Task: estimate the PBEsol on HSE06 geometries result for interstitial Co in monoclinic hafnia (charge +2, spin 1/2, about Ci symmetry, nucleus: O with 4 Hf at 2.16 to 2.27 Å, 2.61 Å from the atom with the most spin, mean of 2 alike).
Answer: isotropic ¹⁷O HFCC -16.6 MHz, electron–nuclear dipolar coupling constant T for ¹⁷O (A∥ = A_iso + 2T) -6.06 MHz, ¹⁷O quadrupolar coupling constant CQ 1.23 MHz and Voronoi spin population of the atom 0.037 electrons

Q: What does HSE06 give for the Al-F pair (Al(Si)–F(O)) in quartz (silicon dioxide) [P3221, No. 154] (charge -1, spin 1/2, about C1 symmetry, nucleus: O with 1 Si at 1.57 Å and 1 Al at 1.72 Å, 3.76 Å from the atom with the most spin) (remark: this charge is never the stable one)?
A: The isotropic ¹⁷O HFCC is -6.38 MHz, the electron–nuclear dipolar coupling constant T for ¹⁷O (A∥ = A_iso + 2T) is -1.63 MHz, the ¹⁷O quadrupolar coupling constant CQ is -3.89 MHz, the asymmetry parameter of the electric-field-gradient (EFG) tensor is 0.27, the Voronoi spin population of the atom is 0.013 electrons and the s-orbital spin population in the atom's PAW sphere is 0.001 electrons.

Q: What does r2SCAN on HSE06 geometries give for interstitial C in α-aluminum oxide (charge +3, spin 1/2, about C1 symmetry, nucleus: O with 4 Al at 1.86 to 1.98 Å, 2.44 Å from the atom with the most spin) (remark: a lower, rearranged state exists; in a test radical the isotropic part was over 25% off the all-electron value)?
A: The isotropic ¹⁷O HFCC is -17.5 MHz and the electron–nuclear dipolar coupling constant T for ¹⁷O (A∥ = A_iso + 2T) is -7.06 MHz.